{"formula": "CdLiB₂", "sg": "P6̄m2, #187", "case": "at 6 gigapascals", "xc": "PBE", "calculated VBM–CBM gap [eV]": 0.00}
{"formula": "ZrS₂", "case": "2D sheet, uniaxially strained by -0.75% along a shortest lattice vector", "xc": "WC", "calculated VBM–CBM gap [eV]": 0.92}